DFT results

Calculations on the (100) surface of PbSiGe2 [Pmn21] (8.4 Å film) with r²SCAN+SOC (remark: doubtful: it includes the strain energy of another functional's geometry) yield a surface energy of 0.81 J/m².
In the lab, Ga2O3 (C2/m) shows a formation enthalpy of -1089.1 kJ/mol (monoclinic, 298 K). Calculations on β-gallium sesquioxide with GGA-PBE (remark: doubtful: it includes the strain energy of another functional's geometry) yield a formation energy of -1.73 eV per atom.
With vdW-DF2, we obtain for r-boron nitride a hole mass (harmonic mean over directions) of 1.004 m_e.
Calculations on TaW2N3 [P-6m2] with PET-OMAD-S (machine-learned potential) yield a bulk modulus of 345 GPa.
Calculations on the (101̄0) facet of B1 C1 Zr2 [R3̄m, no. 166] (3.9 Å thick layer) with AM05 yield a surface energy of 2.79 J/m².
With r²SCAN, we obtain for Ag2 Cl5 Na3 [Immm, no. 71] a calculated widest gap near the Fermi level of 2.542 eV and a calculated gap between filled and empty levels of 2.542 eV.
Calculations on zirconium(III) nitride (ZrN) [I4/mmm, no. 139] ((001) biaxial strain, ε_∥ = +3%) with GGA-PBEsol yield a density of states within about 0.4 eV of the Fermi level of 0.333 states/eV per atom.
With LDA, we obtain for As1 Ga3 P1 Sb1 [P3m1, no. 156] a density of states within about 0.2 eV of the Fermi level of 0.033 states/eV per atom.